Calculated properties

Task: estimate the PBEsol ΔSCF on r²SCAN geometries result for the Y–F complex (Y_{Al}–F_{O}) in alpha-Al2O3 (charge +1, atom: Y with 8 O at 2.03 to 3.06 Å and 1 F at 2.39 Å, part of the defect) (remark: such values missed their lab check, which had only other elements).
Answer: core-level Y 3d binding-energy shift (relative to Y on Al's site at charge 0) 0.69 eV

Task: estimate the harmonic transition-state theory on r²SCAN+rVV10//rev-vdW-DF2 result for the reaction CH3OH* → CH3O* + H* on Ru(10-15) precovered with 0.6 p-cymene per nm² (1.69 nm² cell, cymene: p-cymene) (remark: the same calculation in rev-vdW-DF2 missed its lab check on clean surfaces' barriers; the search may have missed a lower arrangement of the layer).
Answer: log10 of the forward rate constant in s⁻¹ (200 °C) 8.8, log10 of the forward rate constant in s⁻¹ (300 °C) 9.6, log10 of the forward rate constant in s⁻¹ (400 °C) 10.2 and log10 of the backward rate constant in s⁻¹ (300 °C, per site at unit coverages) -1.1

Q: What does rev-vdW-DF2 give for an ordered monolayer of the thiol C6H5F9S (R-SH → RS* + H*, R = 1H,1H,2H,2H-perfluorohexyl, H* on a surface anion) on uncoated rutile-phase TiO2(110) (2-molecule cell, 3.49 molecules/nm²) (remark: not checked against measurements; sensitive to the slab's thickness; protons moved, so the layer isn't quite the equation's product)?
A: The reaction energy per molecule (from the uncoated surface and the gas, negative if favourable) is -1.31 eV and the reaction energy per area (from the uncoated surface and the gas, negative if favourable) is -4.6 eV/nm².

Q: What does r2SCAN meta-GGA give for the H–vacancy complex (H_{i}–V_{Al}) in zinc-blende AlAs [F-43m, no. 216] (charge 0, C3v symmetry, local vibrational mode: the highest of 2, mainly a stretch of As-H) (remark: the ground state's spin is unsure)?
A: The isotope shift of the harmonic wavenumber (D in place of the defect's H) is -639.4 cm-1 and the harmonic H/D wavenumber ratio (D in place of the defect's H) is 1.405.

Q: What does r²SCAN+rVV10 on rev-vdW-DF2 geometries give for an ordered monolayer of the thiol C12H23F3S (R-SH → RS* + ½ H2, R = 12,12,12-trifluorododecyl) on bare Rh(111) (4.6 molecules per nm², 2 per cell) (remark: not checked against measurements)?
A: The reaction energy per molecule (from the uncoated surface and the gas, negative if favourable) is -3.17 eV and the work function of the uncoated surface is 5.25 eV.

Task: estimate the LAK with a full core hole on r²SCAN geometries result for an O atom (of a hydroxyl; neighbours Zn at 1.97 Å (which has 4 O), Zn at 2.00 Å (4 O), Zn at 2.38 Å (4 O); H at 0.982 Å; 0.98 Å from the defect) at interstitial H (charge +1; as a hydroxyl; nearest metals Zn at 2.3 Å, Zn at 2.4 Å, Ga at 2.8 Å, Zn at 3.1 Å and Ga at 3.2 Å) in amorphous In-Ga-Zn oxide (In:Ga:Zn = 1:1:2) (remark: such values missed their lab check; a learned potential made the glass).
Answer: shift of the onset of the O K-edge absorption (relative to the same atom without the defect) 1.68 eV and shift of the centroid of the O K-edge absorption (relative to the same atom without the defect) 0.78 eV

Task: estimate the DD-PBE0 on HSE06 geometries result for the Mg–Fe complex (Mg_{Ga}–Fe_{Ga}) in wurtzite GaN [P63mc, no. 186] (charge 0, spin 2, about Cs symmetry, nucleus: N with 1 Fe at 1.93 Å and 3 Ga at 1.96 to 1.98 Å, 1.93 Å from the atom with the most spin) (remark: the sign means little, as η is near 1).
Answer: quadrupole coupling eQVzz/h of ¹⁴N -0.66 MHz

Task: estimate the HSE06 hybrid DFT result for Be on Ge's site in diamond-cubic Ge [Fd-3m] (at the measured lattice, charge -2, Td symmetry).
Answer: mean distance from Be to 4 Ge neighbours (for the defect's Be, 64-site cell, one k-point) 2.241 Å

Task: estimate the harmonic transition-state theory on RPBE//rev-vdW-DF2 result for the IrCl(CO)3* → Ir(CO)3* + Cl* elementary reaction on Si-terminated IrSi ((011) facet, axes b < a < c) with an H precoverage of 10.2 per nm² (surface cell area 1.57 nm²) (remark: the layer rearranges into a higher form than its reference, and a lower one may exist; any barrier to entering the layer is left out; may be too fast, as any rise to the separated fragments isn't counted).
Answer: log10 of the reaction probability per collision from the gas (300 °C, if the layer doesn't block it) -10.2

Task: estimate the TASK on r²SCAN geometries result for AlN (space group P63mc) with 1.39% O occupancy of the N sites (6.7×10²⁰ O atoms per cm³) (periodically repeated neutral dopants, lattice constants fixed at the undoped r2SCAN values, no SOC) (remark: not checked against measurements; one dopant per cell can't show mixed charge states).
Answer: number of free electrons per dopant 1

Task: estimate the r²SCAN ΔSCF result for a Mo atom (bonded to 1 N at 2.08 Å and 9 Mo at 2.60 to 3.19 Å; bonded to the added N; in the electrode's outer plane) at N on O's site (1.4 Å outside the electrode's outer plane) in a stack of monoclinic HfO2(010) between Mo(110) electrodes (remark: atoms' shifts narrowly missed their lab check; one small model of the interface).
Answer: core-level Mo 3d5/2 binding energy (from the Fermi level, calibrated to one measured line) 227.84 eV and core-level Mo 3d binding-energy shift (relative to the mean line inside the electrode without the defect) -0.30 eV

Task: estimate the r²SCAN on HSE06 geometries result for the N–Al complex (N_{O}–Al_{Y}) in cubic Y2O3 [Ia-3, no. 206] (charge +2, spin 1/2, on the Y site with 6 O at a mean 2.28 Å, about C1 symmetry, nucleus: Y with 6 O at 2.19 to 2.44 Å, 3.35 Å from the atom with the most spin).
Answer: net spin on the atom (in its Voronoi cell) 0.007 electrons

Q: What does HSE06-D3(BJ)//r²SCAN+rVV10 give for the reaction Cu* + 2 Cl* + 2 PEt3(g) → Cu vacancy + CuCl2(PEt3)2(g) at a top Cu atom (originally bonded to 4 Cl) on CuCl2(001) surface (1.67 nm² surface cell) (remark: not checked against measurements; a lower magnetic state may exist; its electronic state is in doubt)?
A: The overall reaction energy per atom removed is 0.51 eV.

Task: estimate the HSE06 on r²SCAN geometries result for an O atom (bonded to 4 Zn; 3.79 Å from the defect) at an O vacancy (charge 0; the missing O was bonded to 1 Ga and 2 Zn; nearest metals Zn at 1.3 Å, Ga at 1.6 Å, Zn at 2.2 Å, Zn at 3.4 Å and Ga at 3.4 Å) in amorphous Ga-Zn oxide (Ga:Zn = 1:2) (remark: such values missed their lab check; a learned potential made the glass).
Answer: quadrupole coupling C_Q of ¹⁷O 2.43 MHz

Q: What does LAK on r²SCAN geometries give for an In atom (bonded to 6 O; 3.84 Å from the defect) at an O vacancy (charge 0; the missing O was bonded to 1 In and 2 Zn; nearest metals Zn at 1.7 Å, Zn at 1.8 Å, In at 1.8 Å, In at 3.2 Å and Ga at 3.5 Å) in amorphous indium gallium zinc oxide with an atomic ratio of In:Ga:Zn = 3:1:2 (remark: such values missed their lab check, which had only other elements; a learned potential made the glass)?
A: The quadrupole coupling C_Q of ¹¹⁵In is -215 MHz.

Task: estimate the HISS result for interstitial Si near the interface of SiO2 on Si(001) (model 3) (on the a-SiO2 side, 1.0 Å from interface 1, bonds: 3 O at charge +2, 1 H and 3 Si at charge 0) (remark: one site in one model; one charge is only metastable; the defect moves or rebonds away from this site; the same calculation in HSE06 missed its lab check).
Answer: transition level above valence band of Si (+2/+1) -0.16 eV

Task: estimate the RPBE//r²SCAN+rVV10 result for the reaction Zr* + 4 F* + CH3COOH(g) → ZrF3(CH3COO)(g) + HF(g) at the added Zr atom (originally bonded to 6 F) on β-ZrF4(100) with one extra ZrF4 unit (1.54 nm² surface cell) (remark: r2SCAN+rVV10 missed its lab check on which materials etch).
Answer: overall reaction energy per atom removed 0.13 eV

Q: What does r2SCAN meta-GGA give for tantalum interstitial in methylated silica glass (SiCOH) with two methyls per three silicon atoms (charge state 0, ground-state site in each structural model, averaged over models) (remark: this method missed its lab check; the glass is a bond-switching model)?
A: The distance from Ta to its nearest atom is 1.78 Å.

Q: What does rev-vdW-DF2 with HSE06 band edges give for a F interstitial in InAl3As4 [P-43m, no. 215] (ordered alloy, chemical potentials referenced to the elemental phases) (remark: a lower state may be missing; not checked against measurements)?
A: The formation energy with Fermi level in mid gap is -3.12 eV and the most stable charge with Fermi level in mid gap is -1 e.

Task: estimate the HSE06 hybrid DFT result for a substitutional Ta impurity at the Cd site in Mg3CdTe4 [P-43m, no. 215] (ordered alloy, chemical potentials referenced to the elemental phases) (remark: a hybrid suits this metal reservoir poorly; not checked against measurements).
Answer: formation energy with Fermi level in mid gap 2.72 eV, most stable charge with Fermi level in mid gap 1 e, formation energy with Fermi level at valence band top (charge +3) 0.63 eV, formation energy with Fermi level at valence band top (charge +2) 0.73 eV, formation energy with Fermi level at valence band top (charge +1) 1.35 eV and formation energy with Fermi level at valence band top (charge 0) 3.48 eV

Q: What does HSE06 hybrid DFT give for the P–C complex (P_{Si}–C_{N}) in Si2N2O [Cmc21, no. 36] (charge -1, spin 1/2, about C1 symmetry, nucleus: N with 2 Si at 1.72 to 1.73 Å and 1 P at 1.74 Å, 1.74 Å from the atom with the most spin) (remark: this charge is never the stable one)?
A: The net p spin on the atom (in its PAW sphere) is 0.016 electrons.

Task: estimate the HSE06 ΔSCF on r²SCAN+rVV10 geometries result for a C atom (in a molecule with no bond to the surface; bonded to H, 2 C and Hf; one of 10 alike) of intact adsorbed HfCp2Me2 on α-cristobalite SiO2 (101) with silanol number αOH = 4.9 nm⁻² (single silanols) (areal coverage of 0.61 per square nanometer) (remark: its lab check passed, but had no case like this).
Answer: core-level C 1s binding energy (from the vacuum level of the adsorbate-free surface, calibrated to one measured line) 289.83 eV

Task: estimate the PBEsol on rescaled r²SCAN geometries result for Br trapped at a vacancy of N in Ti2N [P42/mnm] (Br next to 6 Ti, including the vacancy's formation, Br taken from Br2 gas, removed N referred to the pure element) (remark: not checked against measurements).
Answer: solution energy (without zero-point energy) 6.26 eV and solution energy (with zero-point energy from r2SCAN) 6.31 eV

Q: What does PBE0-D3(BJ)//ωB97X-D3(BJ) give for the exchange reaction WOF4(g) + BCl3(g) → WOClF3(g) + BCl2F(g) (remark: not checked against measurements)?
A: The transition-state enthalpy at 298 K (relative to the separated reactants, singlet path, step 1 of 2) is 6.3 kJ/mol.

Q: What does dielectric-dependent r²SCAN hybrid on r²SCAN geometries give for Al_i at the 90° Si-core Shockley partial in SiC [F-43m, no. 216] (Burgers vector 1/6⟨112⟩, line along ⟨110⟩, glide plane (111), core structure: glide set, with the double-period reconstruction, one defect per 12.3 Å of line) (remark: the same calculation in r2SCAN missed its lab check in Si)?
A: The binding energy to the dislocation (positive if they attract, charge +3) is 0.88 eV.

Task: estimate the transition-state theory on r²SCAN+rVV10 result for the reaction Si-O + HBr → Si-Br + H-O of one molecule with one Si-O bond in FSG (SiOF) with 7 at.% F (modeled as Si36F8O68) (single bond of length 1.62 Å chosen for a low saddle-point energy, nearest neighbours 1 F and 3 O for the attacked Si and 2 Si for the leaving O, angle at the latter 122°) (remark: not checked against measurements; the glass is a bond-switching model; may be several orders of magnitude too high; rough, as the saddle's unstable mode wasn't resolved; the attacked bond doesn't fully break; no tunnelling or back reaction).
Answer: log10 of the rate constant in s⁻¹ (once the molecule is beside the bond, 25 °C) -3.9 and log10 of the rate per bond in s⁻¹ (in equilibrium with the gas at 1 bar, 25 °C) -12.2

Q: What does r²SCAN with a full core hole give for an O atom (neighbours Zn at 1.98 Å (which has 4 O), In at 2.10 Å (4 O), Zn at 2.11 Å (4 O), In at 2.17 Å (5 O); 2.49 Å from the defect) at an O vacancy (charge +2; the missing O was bonded to 1 In, 1 Ga and 1 Zn; nearest metals Ga at 2.1 Å, In at 2.5 Å, Zn at 2.5 Å, In at 3.3 Å and Ga at 3.4 Å) in amorphous InGaZnO4 of low density (4.75 g/cm³) (remark: such values missed their lab check; a learned potential made the glass)?
A: The shift of the onset of the O K-edge absorption (relative to the same atom without the defect) is 0.07 eV and the shift of the centroid of the O K-edge absorption (relative to the same atom without the defect) is -0.35 eV.

Task: estimate the rev-vdW-DF2 result for NiCp(NO) adsorbed on Ni/Si-terminated NiSi(111) precovered with 2.6 H per nm² (surface cell area 1.16 nm²).
Answer: shortest bond from adsorbate Ni to surface Si 2.33 Å, shortest bond from adsorbate Ni to surface Ni 2.48 Å, shortest bond from adsorbate N to surface Si 1.77 Å, shortest bond from adsorbate N to surface Ni 2.07 Å, shortest bond from adsorbate O to surface Si 1.72 Å and longest Ni-C bond length within the adsorbate 2.15 Å

Q: What does ωB97M-V//ωB97X-D3(BJ) give for gaseous Rh(CH3C(O)O)F5?
A: The ground-state spin multiplicity is 4.

Task: estimate the HISS result for a substitutional C impurity at the La site in hexagonal La2O3 [P-3m1, no. 164] (N↑ − N↓ equivalent to 1 μB at q = +2 and 0 μB at q = +1) (remark: the same atoms are lower as another defect; such values missed their lab check).
Answer: relaxation energy (charge +2, from the geometry of charge +1) 1.22 eV, Huang Rhys factor (charge +2, from the geometry of charge +1) 47, effective phonon energy (charge +2, along the +2/+1 configuration coordinate) 22 meV, relaxation energy (charge +1, from the geometry of charge +2) 1.46 eV, Huang Rhys factor (charge +1, from the geometry of charge +2) 53 and effective phonon energy (charge +1, along the +2/+1 configuration coordinate) 24 meV

Q: What does HSE06 hybrid DFT give for N_O near the a-Al2O3/a-InGaZn4O7 interface (0.0 Å into the amorphous Al2O3 from interface 1, at a site bonded to 2 Al + 2 Zn, Fermi level at the VBM of amorphous InGaZn4O7, against N2 molecules and O2 molecules) (remark: one site in one model; not checked against measurements)?
A: The formation energy (charge 0) is 5.09 eV and the formation energy (charge -1) is 6.48 eV.

Task: estimate the HSE06 on r²SCAN geometries result for an O atom (bonded to 4 In; 3.68 Å from the defect) at interstitial H (charge -1; as a hydroxyl; nearest metals Zn at 2.4 Å, Zn at 2.4 Å, Zn at 2.5 Å, In at 2.5 Å and In at 3.1 Å) in amorphous indium zinc oxide with an atomic In:Zn ratio of 5:1 (remark: such values missed their lab check; a learned potential made the glass; metals trap two of the electrons, and in HSE06 such forms are almost never as stable as charge +1; includes a lasting rearrangement of the glass; the sign means little, as η is near 1).
Answer: quadrupole coupling C_Q of ¹⁷O -2.08 MHz